[B2GP-PLYP-D3(BJ)//ωB97X-D3(BJ)] gaseous TiF2(NMe2), name: (dimethylamido)difluorotitanium (remark: not checked against measurements): IP_vert = 7.46 eV, adiabatic ionisation potential (AIP) = 7.32 eV, electron affinity (vertical) = 0.32 eV
[PBE0-D3(BJ)//ωB97X-D3(BJ)] gaseous SnCl2(NMe2), name: dichloro(dimethylamido)tin (remark: not checked against measurements): IP_vert = 8.70 eV, adiabatic ionisation potential (AIP) = 8.02 eV, electron affinity (vertical) = 2.39 eV, AEA = 2.97 eV, anion vertical electron detachment energy (VEDE) = 3.55 eV
[B2GP-PLYP-D3(BJ)//ωB97X-D3(BJ)] gaseous Ru(C2H4)(CO)3, name: tricarbonyl(ethylene)ruthenium (remark: not checked against measurements): IP_vert = 8.39 eV, adiabatic ionisation potential (AIP) = 7.60 eV, electron affinity (vertical) = 0.92 eV, AEA = 1.72 eV, anion vertical electron detachment energy (VEDE) = 2.40 eV
[ωB97M-V//ωB97X-D3(BJ)] gaseous ZrH2Cl, name: chlorodihydridozirconium (remark: not checked against measurements; a structure keeps a stray imaginary mode): IP_vert = 7.89 eV, adiabatic ionisation potential (AIP) = 7.49 eV, electron affinity (vertical) = 0.85 eV
[r2SCAN-D4//ωB97X-D3(BJ)] gaseous LaMeCl2, name: dichloro(methyl)lanthanum (remark: not checked against measurements): IP_vert = 8.67 eV, adiabatic ionisation potential (AIP) = 7.93 eV, electron affinity (vertical) = 1.13 eV, AEA = 1.20 eV, anion vertical electron detachment energy (VEDE) = 1.29 eV
[B2GP-PLYP-D3(BJ)//ωB97X-D3(BJ)] gaseous GeMe3(OMe), name: methoxytrimethylgermane (remark: not checked against measurements): IP_vert = 9.53 eV, adiabatic ionisation potential (AIP) = 8.98 eV
[ωB97M-V//ωB97X-D3(BJ)] gaseous GeCl3(NiPr2), name: trichloro(diisopropylamino)germane (remark: not checked against measurements): IP_vert = 8.63 eV, adiabatic ionisation potential (AIP) = 8.11 eV, AEA = 1.35 eV, anion vertical electron detachment energy (VEDE) = 3.08 eV
[B2GP-PLYP-D3(BJ)//ωB97X-D3(BJ)] gaseous GeHI3, name: triiodogermane: IP_vert = 9.45 eV
[B2GP-PLYP-D3(BJ)//ωB97X-D3(BJ)] gaseous RhCp(PMe3), name: (cyclopentadienyl)(trimethylphosphine)rhodium (remark: not checked against measurements; a ground state's spin is unsure): IP_vert = 5.92 eV, adiabatic ionisation potential (AIP) = 5.55 eV, electron affinity (vertical) = 0.74 eV, AEA = 1.04 eV
[PBE0-D3(BJ)//ωB97X-D3(BJ)] gaseous BBrI2, name: bromodiiodoborane: IP_vert = 9.20 eV
[ωB97M-V//ωB97X-D3(BJ)] gaseous Me2SO, name: dimethyl sulfoxide: IP_vert = 8.98 eV, adiabatic ionisation potential (AIP) = 8.72 eV
[PBE0-D3(BJ)//ωB97X-D3(BJ)] gaseous Se(SH), name: (sulfanyl)selenium (remark: not checked against measurements): IP_vert = 9.09 eV, electron affinity (vertical) = 1.72 eV, AEA = 1.85 eV, anion vertical electron detachment energy (VEDE) = 1.95 eV
[B2GP-PLYP-D3(BJ)//ωB97X-D3(BJ)] gaseous Pt(CO)3(NH3), name: amminetricarbonylplatinum (remark: not checked against measurements): IP_vert = 8.64 eV, adiabatic ionisation potential (AIP) = 7.66 eV, electron affinity (vertical) = 0.28 eV, AEA (anion consists of loosely bound fragments) = 1.28 eV, vertical detachment energy (VDE) of the anion as a loosely bound fragment complex = 1.54 eV
[B2GP-PLYP-D3(BJ)//ωB97X-D3(BJ)] gaseous AcOtBu, name: tert-butyl acetate: IP_vert = 10.03 eV, adiabatic ionisation potential (AIP) = 9.59 eV
[ωB97M-V//ωB97X-D3(BJ)] gaseous Ru(CO)(N2), name: carbonyl(dinitrogen)ruthenium (remark: not checked against measurements): IP_vert = 7.48 eV, adiabatic ionisation potential (AIP) = 7.26 eV
[CCSD(T)//ωB97X-D3(BJ)] gaseous Zr(NMe2)(OH), name: (dimethylamido)(hydroxo)zirconium (remark: not checked against measurements; a ground state's spin is unsure): IP_vert = 6.02 eV, adiabatic ionisation potential (AIP) = 5.69 eV, electron affinity (vertical) = 0.40 eV, AEA = 0.57 eV